Computed values

Calculations on an N atom (bonded to 3 Si, and to Si of the surface) of intact adsorbed trisilylamine on dried amorphous SiO2 surface with strained, exposed Si and a free OH density of 1.4 nm⁻² (θ = 0.69 nm⁻²) with r2SCAN+rVV10 (remark: one small patch, and a learned potential made the glass; the surface is metastable, as it has a lower form; at best metastable, as a reacted form is lower) yield a shortest N–Si bond length of 1.82 angstrom, a longest N–Si bond of 1.84 angstrom, a r(N_ads–Si_surf) of 1.90 angstrom and a z − z(top heavy atom of the adsorbate-free surface) of 0.3 angstrom.
With ωB97M-V//ωB97X-D3(BJ), we obtain for the gas-phase dissociation Ta(vinyl)F4⁻ → Ta(vinyl)F3⁻ + F (remark: not checked against measurements) an energy change on dissociation at 0 K of 6.01 eV.
With r2SCAN+rVV10, we obtain for cubic zinc-blende Al0.75Sc0.25N with Hf substituted on 18.8% of the cation sites and 6.25% of the cation sites left vacant for charge compensation (stress-free, Al24Sc12Hf9N48 SQS supercell, one configuration) (remark: not checked against measurements) a cell length a of 4.599 angstrom.
Calculations on a threefold-coordinated N with a dangling bond (bonded to two Al and one Ga) near Si3N4/Al0.25Ga0.75N interfaces on polar Al0.25Ga0.75N faces (at a depth of 1.0 Å in Al0.25Ga0.75N, measured from interface 2 between its N face (000-1) and Si3N4) with hybrid DFT (HSE06) (remark: one site in one model; this method failed its lab check on Si and SiC) yield a defect transition level (0/-1) above E_V of Al0.25Ga0.75N of 1.44 eV, a CTL (0/-1) depth below the Al0.25Ga0.75N CBM of 2.28 eV, an E(0/-1) − E_V, with E_V of amorphous Si3N4 of 0.96 eV and a (0/-1) charge transition level below the CBM of amorphous Si3N4 of 3.48 eV.
With DFT (r2SCAN), we obtain for interstitial O in amorphous InGaZnO4 (cooled at 270 K/ps) (at a site where it rests at charge 0 as a peroxide ion, with O bonded to Zn at 2.00 Å, In at 2.09 Å, and O bonded to In at 2.12 Å, Zn at 2.27 Å, Zn at 2.32 Å, Fermi level at the conduction band minimum, against ½O2) (remark: a learned potential made the glass; not checked against measurements, and a related check on crystals missed; a single hole may be bound too weakly; one site in one model; includes a lasting rearrangement of the glass) a defect formation energy E^f[X^q] for q = -1 of -0.91 eV.
Calculations on MoO2Cl2* on CH3-precovered Mo(321), 7.2 CH3 nm⁻² (cell cross-section 1.11 nm^2) with rev-vdW-DF2 (remark: this method missed its lab check on clean surfaces; the layer rearranges into a higher form than its reference, and a lower one may exist; an adsorbed state may be short-lived; it may split as it lands; the search may have missed a lower arrangement of the layer) yield a change in E_ads with respect to the pristine surface (positive = less strongly bound) of 2.39 eV.
With DFT (r2SCAN), we obtain for an O atom (bonded to 2 In and 1 Zn; 3.83 Å from the defect) at an O vacancy (charge +2; the missing O was bonded to 3 In; nearest metals In at 1.9 Å, In at 2.2 Å, In at 2.6 Å, In at 3.5 Å and In at 3.7 Å) in non-crystalline In–Ga–Zn oxide with [In]:[Ga]:[Zn] = 10:1:1 (remark: such values missed their lab check; a learned potential made the glass; the structure isn't a minimum in HSE06; includes a lasting rearrangement of the glass) a ¹⁷O quadrupolar coupling constant C_Q of 5.18 MHz and an asymmetry η_Q of the quadrupole coupling tensor of 0.48.
Calculations on adsorbed RuHCl3 + adsorbed H → adsorbed RuCl3 + adsorbed H2 on Al-terminated RuAl(100) with harmonic transition-state theory on optB88-vdW//rev-vdW-DF2 (remark: the same calculation in rev-vdW-DF2 missed its lab check on barriers; a stray imaginary mode, so a lower structure may lie near; a lower minimum lies just before the saddle; no saddle was found on the path) yield a log10 of the forward rate coefficient in s⁻¹ per surface site at 200 °C, for unit coverages of the reactants of 4.9, a log10 of the forward rate coefficient in s⁻¹ per surface site at 300 °C, for unit coverages of the reactants of 7.1 and a log10 of the forward rate coefficient in s⁻¹ per surface site at 400 °C, for unit coverages of the reactants of 8.8.
With B2GP-PLYP-D3(BJ)//ωB97X-D3(BJ), we obtain for e + Ir(PF3)3 → PF3 + Ir(PF3)2+ + 2e (dissociative ionization, gas phase) (remark: not checked against measurements) a thermochemical threshold at 0 K of 9.54 eV.
With ωB97M-V//ωB97X-D3(BJ), we obtain for the gas-phase dissociative electron attachment e⁻ + SnMeI → SnMe + I⁻ (remark: not checked against measurements) a thermochemical threshold at 0 K of -0.22 eV.
Calculations on CH3CCHCCH3* → CH3CCHCCH2* + H* on Al/Ir-terminated IrAl(110) with harmonic transition-state theory on rev-vdW-DF2 (remark: this method missed its lab check on barriers) yield a log10 of the forward rate constant in s⁻¹ at 200 °C of 2.0, a log10 of the forward rate constant in s⁻¹ at 300 °C of 3.8, a log10 of the forward rate constant in s⁻¹ at 400 °C of 5.1 and a common logarithm of the rate constant of the back reaction in s⁻¹ per site, at 300 °C and unit coverages of 5.7.
Calculations on an oxygen interstitial in metallic silver (space group Fm-3m) (most favorable position, O 6-fold coordinated by Ag, with respect to O in gaseous O2) with DFT (r2SCAN) (remark: this method missed its lab check on heats of solution) yield an energy of solution ΔE_sol (ZPE not included) of 0.08 eV and a ZPE-corrected solution energy of 0.09 eV.